{"formula": "Cu3Au(111)/Hf-terminated HfB2(0001) interface", "xc": "r²SCAN+rVV10", "work of separation W_sep [J/m²]": 4.26, "metal–substrate work of adhesion Wa (not exceeding 2σ_metal) [J/m²]": 3.26, "contact angle [deg]": 0, "interfacial distance [Å]": 2.31}
{"formula": "tetragonal Pr2O2Te(103)/trigonal BaMg2As2(0001) interface", "xc": "r²SCAN+rVV10", "work of separation W_sep [J/m²]": 0.99, "shortest interatomic distance across the interface [Å]": 1.98, "potential step due to the interface dipole [eV]": -0.29}
{"formula": "rhombohedral Y2C(10-14)/chalcopyrite MgGeP2(101) interface", "xc": "r²SCAN+rVV10", "remark": "this method failed a lab check: work of separation", "work of separation W_sep [J/m²]": 2.18}
{"formula": "MAX-phase V2GaC(0001)/trigonal Te(10-10) interface", "xc": "r²SCAN+rVV10", "remark": "this method failed a lab check: work of separation", "work of separation W_sep [J/m²]": 3.27}
{"formula": "Mo(110) on ZrO2(001) (tetragonal zirconia structure)", "xc": "r²SCAN+rVV10", "remark": "this method failed a lab check: a work of adhesion's change between two substrates", "work of separation W_sep [J/m²]": 2.10, "metal–substrate work of adhesion Wa (not exceeding 2σ_metal) [J/m²]": 2.10, "contact angle [deg]": 112}
{"formula": "rhombohedral TlSbTe2(0001)/4H-CdBr2(0001) [4H polytype] interface", "xc": "r²SCAN+rVV10", "work of separation W_sep [J/m²]": 0.14, "shortest interatomic distance across the interface [Å]": 3.47, "potential step due to the interface dipole [eV]": 0.05}
{"formula": "P63mc BeO(11-20) on R-3m BaTiF6(11-20)", "xc": "r²SCAN+rVV10", "work of separation W_sep [J/m²]": 0.43, "shortest interatomic distance across the interface [Å]": 1.65, "potential step due to the interface dipole [eV]": 0.71}
{"formula": "tetragonal Pt2Si(100)/monoclinic Cu6Sn5(100) interface", "xc": "r²SCAN+rVV10", "work of separation W_sep [J/m²]": 2.29, "shortest interatomic distance across the interface [Å]": 2.40, "Φ(Pt2Si) − Φ(Cu6Sn5) [eV]": 0.71}